formula & symmetry & theory & calculated band gap Eg [eV] \\
\hline
Li4Si2B2O9 & P1 & GW (G0W0@r²SCAN) & 9.74 \\